Computed values

With MS-B86bl, we obtain for rhombohedral GaHf2C (space group R-3m) (-0.75% uniaxial strain parallel to [11-20]) a DOS near E_F (about ±0.2 eV) of 0.271 states/eV per atom and an average electron speed at the Fermi level of 6.542 10⁵ m/s.

With N12, we obtain for Nb2PtNi (space group I4/mmm) an E_form of -0.4 eV/atom.

Calculations on tetragonal TcRb2CsO4 (space group I-4) with DFT-r2SCAN (remark: doubtful: two programs disagree under PBEsol) yield an E_form of -1.7 eV/atom.

With DFT-HSE06, we obtain for Ga2AlSb3 (space group I-4m2) (+2.4% uniaxial strain along [100]) a calculated energy band gap of 0.9 eV.

With DFT-PBEsol, we obtain for YAlB (space group Cmcm) an E_form of -0.3 eV/atom.

Calculations on tetragonal CuRuLaB2 (space group I-4m2) with DFT (LDA) yield a DOS near E_F (about ±0.2 eV) of 0.467 states/eV per atom.

Calculations on rhombohedral ZnNiRhLa (space group R3m) with HSE03 yield a cell volume per atom of 19 Å^3/atom.

With MACE-MPA-0 (machine-learned potential), we obtain for rhombohedral AlSc5YN7 (space group R3m) (remark: without LO-TO splitting) a highest phonon wavenumber at q = 0 (without LO–TO splitting) of 651 cm^-1.

Calculations on tetragonal ordered AlAs0.8Sb0.2 (space group I-4m2) (+0.5% uniaxial strain parallel to [001]) with DFT-r2SCAN yield a cell volume per atom of 24 Å^3/atom.

With DFT-HSE06, we obtain for rhombohedral BiCaBaAsO6 (space group R3) an E_form of -2.0 eV/atom.

With DFT-HSE06, we obtain for monoclinic PtEu4 (space group P2/m) an E_form of -0.5 eV/atom.

Calculations on tetragonal GaNi2Mg (space group P4/mmm) with DFT-PBEsol (remark: without LO-TO splitting) yield a highest phonon wavenumber at q = 0 (without LO–TO splitting) of 351 cm^-1.

Calculations on rhombohedral Li2RbPBr6 (space group R-3) with optB88-vdW yield an E_form of -1.6 eV/atom.

Calculations on rhombohedral IrBaF6 (space group R-3m) with optPBE-vdW yield a calculated energy band gap of 0.0 eV.

Calculations on TiCu3 (space group Pmmn) (-0.5% uniaxial strain along [100]) with PET-OMAD-S (machine-learned potential) (remark: without LO-TO splitting) yield a highest phonon wavenumber at q = 0 (without LO–TO splitting) of 276 cm^-1.

With DFT-r2SCAN, we obtain for monoclinic ordered AgIn0.5Ga0.5F3 (space group C2/m) (lattice fixed to that of Ag2AuGaF6) (remark: without LO-TO splitting) a highest phonon wavenumber at q = 0 (without LO–TO splitting) of 535 cm^-1.

Calculations on hexagonal SnHgYb (space group P63mc) (+2% biaxial strain parallel to (0001), zero out-of-plane strain) with DFT-r2SCAN yield a wavenumber of the lowest-lying optical phonon at the Brillouin zone centre (negative if imaginary) of 46.72 cm^-1.

Calculations on Sb3Se2 (space group R-3m) with DFT-PBEsol yield a cell volume per atom of 27 Å^3/atom.

Calculations on hexagonal GaPtBa (space group P63/mmc) with MS2 yield an E_form of -0.7 eV/atom.

With LC-ωPBE, we obtain for monoclinic CaLi2I4 (space group C2/m) a wavenumber of the lowest-lying optical phonon at the Brillouin zone centre (negative if imaginary) of 32.65 cm^-1.

Calculations on cubic GaAuTi (space group F-43m) with DFT-HSE06 yield a cell volume per atom of 18 Å^3/atom.

With BEEF-vdW, we obtain for tetragonal Cu2BeBr4 (space group I-42m) a cell volume per atom of 26 Å^3/atom.

With MACE-MPA-0 (machine-learned potential), we obtain for orthorhombic InCd2Sc3La3Mg3 (space group Imm2) a cell volume per atom of 27 Å^3/atom.

With r2SCAN+D3(BJ)-ATM, we obtain for monoclinic Nb2InScS8 (space group P2) a calculated energy band gap of 0.5 eV.